Calculated properties

Task: estimate the Buckingham (force field) result for rutile (titanium dioxide) (+2.25% equibiaxial strain in (001)).
Answer: energy relative to the unstrained structure 13.78 meV atom⁻¹ and average of the two in-plane principal stresses (tension taken as positive) 9.370 GPa

Q: What does GFN1-xTB (tight binding) give for willemite-II silicon nitride (I-43d) (+2.4% axial strain in the [111] direction)?
A: The energy relative to the unstrained structure is 5.941 meV atom⁻¹ and the uniaxial stress σ (positive in tension) is 7.603 GPa.

Q: What does PET-OMAD-S (machine-learned potential) give for spinel ZnIn2O4 (Fd-3m) (-1% uniaxial strain along [110])?
A: The energy relative to the unstrained structure is 0.569 meV atom⁻¹ and the uniaxial stress σ (positive in tension) is -1.499 GPa.

Task: estimate the PET-MAD-S 1.6 (machine-learned potential) result for PbCdSSe (P3m1) (+0.5% axial strain in the [11-20] direction).
Answer: energy relative to the unstrained structure 0.086 meV atom⁻¹ and uniaxial stress σ (positive in tension) 0.253 GPa

Task: estimate the MEAM (force field) result for A15 V3Pt (Pm-3n) (+3% equibiaxial strain in (110)).
Answer: energy relative to the unstrained structure 18.36 meV atom⁻¹ and average of the two in-plane principal stresses (tension taken as positive) 7.093 GPa

Task: estimate the DFT-PBE result for Ca3SiO (Imma) (-1% equibiaxial strain in (001)).
Answer: energy relative to the unstrained structure 1.930 meV atom⁻¹ and average of the two in-plane principal stresses (tension taken as positive) -1.376 GPa

Q: What does SevenNet-l3i5 (machine-learned potential) give for TiTaC2 (R-3m) (+5.4% shear strain between [11-20] and [0001])?
A: The energy relative to the unstrained structure is 19.56 meV atom⁻¹ and the tangential stress is 10.84 GPa.

Task: estimate the MACE-MPA-0 (machine-learned potential) result for Mn3Ni6InGa2 (P-3m1) (-1.2% equibiaxial strain in (0001)).
Answer: energy relative to the unstrained structure 3.457 meV atom⁻¹ and average of the two in-plane principal stresses (tension taken as positive) -3.615 GPa

Q: What does DFT-PBE give for Ba4PbTi5O15 (P4/mmm) (+0.75% equibiaxial strain in (001))?
A: The energy relative to the unstrained structure is 1.273 meV atom⁻¹ and the average of the two in-plane principal stresses (tension taken as positive) is 2.236 GPa.

Task: estimate the CHGNet 0.3.0 (machine-learned potential) result for WCo3PtNi3 (P-4m2) (+2% uniaxial strain along [110]).
Answer: energy relative to the unstrained structure 2.036 meV atom⁻¹ and uniaxial stress σ (positive in tension) 2.813 GPa

Q: What does DFT (LDA) give for SnSiGe2 (P-4m2) (+2% biaxial strain in the (001) plane, other dimensions held)?
A: The energy relative to the unstrained structure is 8.670 meV atom⁻¹ and the average of the two in-plane principal stresses (tension taken as positive) is 2.751 GPa.

Q: What does rigid-ion Morse (force field) give for SnSi2O6 (C2) (-2% axial strain in the [001] direction)?
A: The energy relative to the unstrained structure is 1.028 meV atom⁻¹ and the uniaxial stress σ (positive in tension) is -1.105 GPa.